Calculated properties

formula	space group	method	remark	excess enthalpy over a mechanical mixture of P4/nmm ScTiSi and P4/nmm ScTiGe [meV atom⁻¹]
Sc4Ti4Si3Ge	I4mm, #107	LDA	doubtful: it includes the strain energy of another functional's geometry	-0.203